Calculations on I hopping between interstitial positions in Ni$_3$Al (trinickel aluminide) [Pm$\bar{3}$m] (at rest I takes a site of Al and pushes that atom out, under 1 bar of I2, as if the solution stayed dilute and no compound formed) with RPBE + harmonic transition-state theory on rescaled r2SCAN geometries and vibrations (remark: not checked against measurements; run without spin, though r2SCAN would give the crystal moments; the lowest interstitial has a host atom off its site, which may take a high barrier to reach; in the undisturbed crystal it would dissolve less, bind to vacancies much more strongly and perhaps move faster; the small cell strains the interstitial, raising its energy; the small cell strains the saddle, raising its energy; one saddle of the network is mostly a move of host atoms, with an assumed prefactor; reaching this path from the most stable site may cost more) yield a log₁₀ of the permeability Φ (atoms m⁻¹ s⁻¹) at 100 °C of -80.9, a log₁₀ of the permeability Φ (atoms m⁻¹ s⁻¹) at 400 °C of -37.1 and a log₁₀ of the permeability Φ (atoms m⁻¹ s⁻¹) at 800 °C of -16.9. With PBEsol + harmonic transition-state theory on rescaled r2SCAN geometries and vibrations, we obtain for O hopping between interstitial positions in VSi$_2$ (vanadium disilicide) [P6$_2$22] (in the fastest direction, within the (001) plane, under 1 bar of O2, as if the solution stayed dilute and no compound formed) (remark: not checked against measurements; a lower path may have been missed) a log₁₀ of the permeability Φ (atoms m⁻¹ s⁻¹) at 100 °C of 11.1, a log₁₀ of the permeability Φ (atoms m⁻¹ s⁻¹) at 400 °C of 13.8 and a log₁₀ of the permeability Φ (atoms m⁻¹ s⁻¹) at 800 °C of 15.1.